DFT results

- 180° domain wall on the (010) plane of Pca2_1 ZrO2, Pbca-like wall, tetragonal pattern reversed, no shift of polar layers, Δa/a = 0%, Δb/b = -3%: r2SCAN+rVV10 mean Zr bond length at the transition state for domain-wall motion 2.186 Å
- zinc-doped Hf0.5Zr0.5O2, monoclinic P21/c polymorph, 3.12% cation-site substitution, 1.56% of O sites vacant as compensation, coherent with the (111) plane of the polar phase at -2% biaxial strain, in its own most stable orientation, one SQS supercell (Zr16Hf15ZnO63): r2SCAN+rVV10 (remark: the monoclinic phase is strongly distorted) mean bond length around Zr 2.123 Å